DFT results

RPBE//r2SCAN+rVV10 gives the reaction O-Hf(NEtMe)3* + HCOOH → O-Hf(NEtMe)2(O2CH)* + HNEtMe (co-reactant's ligand exchange; following O-H* + Hf(NEtMe)4 → O-Hf(NEtMe)3* + HNEtMe; the grafted Hf is bonded to one O and one OH of the surface) on α-cristobalite SiO2(101) with 4.9 single silanols per nm² (1.63 nm² cell) (remark: r2SCAN+rVV10 missed its lab check on barriers; a higher saddle may lie on the way; a lower path may exist; other bonds change too; the saddle may be that of another motion) a reverse barrier height with respect to the products in their adsorbed state of 1.10 eV.

RPBE on rescaled rev-vdW-DF2 geometries gives Ta substituting for one Mo atom at a depth of 2.1 Å in Mo(110) (remark: the same calculation in rev-vdW-DF2 missed its lab check on pure metals) a substitution energy of Ta for Mo relative to bulk Ta and bulk Mo of -0.50 eV and an E_segr from a like site at 4.4 Å depth to this site (negative if exothermic) of 0.03 eV.

HSE06 on r2SCAN geometries predicts that a Zn atom (bonded to 4 O; 3.04 Å from the defect) at an O vacancy holding two H (charge +2; as one H on metal and a hydroxyl; the missing O was bonded to 3 In; nearest metals In at 2.0 Å, In at 2.1 Å, In at 2.3 Å, Zn at 3.1 Å and In at 3.2 Å) in amorphous InGaZnO4 (remark: such values missed their lab check; a learned potential made the glass) has a nuclear quadrupole coupling constant C_Q of ⁶⁷Zn of 28.0 MHz.

ωB97M-V//ωB97X-D3(BJ) predicts that the gas-phase reaction CH3CH2SH + Si(CH3)(OSiH3)3 → CH4 + Si(OSiH3)3(SCH2CH3) (second reactant: a molecular model of a methyl; surface modeled: a low-k organosilicate) has an Eckart κ(T) for the highest transition state at T = 100 °C of 2.5, an Eckart κ(T) for the highest transition state at T = 200 °C of 1.7, an Eckart κ(T) for the highest transition state at T = 300 °C of 1.4 and an Eckart κ(T) for the highest transition state at T = 400 °C of 1.3.

PBEsol ΔSCF on r2SCAN geometries gives the O-H pair (O_{P}–H_{i}) in ZB indium(III) phosphide (charge +2, atom: O with 1 H at 0.98 Å and 2 In at 2.29 Å, part of the defect) (remark: such values missed their lab check; one k-point can split like atoms by about 0.3 eV) an O 1s core-level binding energy shift relative to substitutional O on the P site in charge state +1 of 1.28 eV.

ωB97M-V//PBE0-D3(BJ) predicts that the gas-phase reaction YCl3(NHMe2) → YCl3 + HNMe2 (remark: not checked against measurements) has a BDE_298 of 162.2 kJ/mol, a Gibbs free energy of reaction at 298 K and 1 bar of 116 kJ/mol, a Gibbs free energy of reaction at 500 K and 1 bar of 82 kJ/mol and a Gibbs free energy of reaction at 700 K and 1 bar of 49 kJ/mol.

HSE06 predicts that polar orthorhombic (Pca21) HfO2 with Nd on 6.25% of the cation sites and compensating vacancies on 1.56% of the O sites (stress-free, one quasi-random Hf30Nd2O63 cell, single domain, axis 1 the long one and 3 along the polarization as counted from fluorite) (remark: not checked against measurements) has a piezoelectric tensor element e33 of -1.37 C/m2, a piezoelectric tensor element e31 of -1.84 C/m2, a piezoelectric tensor element e32 of -1.46 C/m2, a piezoelectric tensor element e15 of -0.35 C/m2 and a piezoelectric tensor element e24 of 0.49 C/m2.

r2SCAN+rVV10 gives an anatase cell of 8 TiO2 units with scandium replacing 2 of the titanium atoms and 2 H in the interstices (space group P-1, lowest-energy configuration sampled, fully relaxed at zero pressure) (remark: not checked against measurements) an average Ti–ligand bond length of 1.939 angstrom, a length of the shortest bond to any titanium atom of 1.833 angstrom, an effective CN of Ti atoms of 5.6, a maximum atomic displacement of Ti relative to its ideal position of 0.24 angstrom, an average Sc–ligand bond length of 2.077 angstrom and a length of the shortest bond to any scandium atom of 2.029 angstrom.